DFT results

| Crystal | Symmetry | Method | Result |
|---|---|---|---|
| Ba$_2$GeTe$_3$ | C2/c | r2SCAN+rVV10 | bandgap pressure coefficient α$_P$ -43.6 meV/GPa; calculated band gap volume deformation potential 1.40 eV; calculated dE_g^dir/d ln V 1.32 eV; K 32.1 GPa |
| YAuOTe | Cmme | r2SCAN | shortest Y–O distance 2.28 Å; shortest Au–Te distance 2.69 Å |
| Cu$_3$Cr$_8$SnS$_{16}$ | R3m | r2SCAN | magnetization M 0.82 Bohr magnetons per atom |
| C14H9ClN4O5S | P-1 | r2SCAN+rVV10 | 2p-projected electron count per C site in the occupied bands 2.5; VBM-referenced center of mass of the occupied C 2p partial DOS -5.38 eV; 1s-projected electron count per H site in the occupied bands 0.6; VBM-referenced center of mass of the occupied H 1s partial DOS -6.61 eV; 2p-projected electron count per O site in the occupied bands 4.4; VBM-referenced center of mass of the occupied O 2p partial DOS -4.14 eV |
| MgMnO4 | C2221 | r2SCAN+U | calculated E$_{CBM}$ − E$_{VBM}$ in the gapped spin channel 2.69 eV |
| Ti6GaSn | Pm-3 | r2SCAN | d$_{NN}$(Ti–Ti) 2.53 Å; shortest Ti–Ga distance 2.89 Å; shortest Ti–Sn distance 2.92 Å |
| Zr$_3$Rh$_2$PtZn$_3$ | P-62m | r2SCAN | absorptive part of the interband relative permittivity at 0.5 eV 117; absorptive part of the interband relative permittivity at 0.75 eV 50; absorptive part of the interband relative permittivity at 1 eV 40; absorptive part of the interband relative permittivity at 1.25 eV 21; absorptive part of the interband relative permittivity at 1.5 eV 23; absorptive part of the interband relative permittivity at 2 eV 21 |
| Ta$_5$Mn$_4$Fe | P4/mmm | r2SCAN | local magnetic moment on Fe 1.41 Bohr magnetons |
| lithium thiocyanate (LiSCN) | Pnma | HSE06 | calculated bandgap energy 4.68 eV |
| Na$_6$Cu$_9$(PO$_4$)$_8$ | P-1 | r2SCAN | effective density of states in the valence band at 300 K 9.6e+19 per cm³; splitting between the top valence band and the next same-spin band 0.24 eV; separation of the valence-band edges of the two spin channels 0.30 eV |
| Cu2ZrTeSeS | C2/m | r2SCAN with spin–orbit coupling | valence-band spin splitting 0.00 meV; k-linear spin-splitting coefficient of the valence band 0.00 eV Å; conduction-band spin splitting Δ$_c$ 0.00 meV; linear spin-splitting coefficient of the conduction band 0.00 eV Å |
| C$_{14}$H$_{14}$B$_2$N$_2$NiO$_8$S$_4$ | P-1 | r2SCAN+rVV10 | a-axis hole effective mass 2.1 m_0 |
| ordered Hf$_{0.5}$Zr$_{0.5}$As$_{0.5}$P$_{0.5}$ | P6$_3$mc | r2SCAN | average atomic basin volume of hafnium from Bader analysis 13.6 Å³; average atomic basin volume of zirconium from Bader analysis 14.0 Å³; average atomic basin volume of arsenic from Bader analysis 25.8 Å³; average atomic basin volume of phosphorus from Bader analysis 23.0 Å³ |
| Ag$_2$Au$_3$Zn$_7$ | P2/m | r2SCAN | PDOS(E$_F$) of silver 4d orbitals per eV per atom of Ag 0.027; PDOS(E$_F$) of gold 5d orbitals per eV per atom of Au 0.055; PDOS(E$_F$) of zinc 3d orbitals per eV per atom of Zn 0.004 |
| Ni$_2$SbTe | Pbcm | r2SCAN | average atomic basin volume of nickel from Bader analysis 12.5 Å³; average atomic basin volume of antimony from Bader analysis 21.9 Å³; average atomic basin volume of tellurium from Bader analysis 23.9 Å³ |
| MgNiSn | P4/nmm | r2SCAN | volume 18.4 Å^3/atom |
| Mg$_2$Au$_8$Ga | Immm | r2SCAN | average atomic basin volume of magnesium from Bader analysis 5.6 Å³; average atomic basin volume of gold from Bader analysis 21.5 Å³; average atomic basin volume of gallium from Bader analysis 11.4 Å³ |
| Ca$_3$Au$_3$Al$_8$ | C2/m | r2SCAN | plasma energy 3.99 eV; root-mean-square Fermi velocity 6.37 ×10⁵ m/s; electrical resistivity times electron MFP 20.7 ×10⁻¹⁶ Ω m²; lowest free-carrier plasma energy 3.29 eV; largest principal value of ω$_p$ 4.94 eV; ρ$_{0λ}$ along the best axis 13.6 ×10⁻¹⁶ Ω m² |
| PbReO$_4$I | Pmn2$_1$ | r2SCAN shifted to the HSE06 gap with spin–orbit coupling | calculated E$_{onset}$ − E$_g$ 0.08 eV; direct optical absorption onset E$_{onset}$ at 10 μm⁻¹ 2.96 eV; linear absorption coefficient (direct transitions, 589 nm) 0.00 per μm; photovoltaic efficiency limit of a 0.5 μm film from direct optical transitions 9.6 % |
| C9H11CdClN6O | P-1 | r2SCAN+rVV10 | bulk elastic modulus 9 GPa |
| Mg$_5$Rh$_2$Pd | Pbam | r2SCAN | wavelength of the reflectance dip 650 nm; minimum reflectance of the dip 51 % |
| ZrPdPtZn | F-43m | r2SCAN | PDOS(E$_F$) of zirconium 4d orbitals per eV per atom of Zr 0.85; PDOS(E$_F$) of palladium 4d orbitals per eV per atom of Pd 0.27; PDOS(E$_F$) of platinum 5d orbitals per eV per atom of Pt 0.33; PDOS(E$_F$) of zinc 3d orbitals per eV per atom of Zn 0.007 |
| CrNiSi | P-62m | r2SCAN | enthalpy of formation -0.41 eV atom⁻¹ |
| AgInF$_5$ | Immm | r2SCAN shifted to the HSE06 gap | refractive index in the long-wavelength limit 1.62; optical dielectric constant 2.61; refractive index n (λ = 589 nm) 1.70; long-wavelength birefringence 0.180; refractive-index anisotropy at 589 nm 0.235; direct optical absorption onset E$_{onset}$ at 1 μm⁻¹ 2.90 eV |